Simulation summary

With r²SCAN+rVV10, we obtain for U2O3Cl4 [C2/m] a modulus of elasticity in shear of 24 GPa and a modulus of elasticity of 61 GPa. Calculations on Tl2Sr(SeO4)2 [R-3m] with r2SCAN meta-GGA yield a formation energy of -1.35 eV/atom.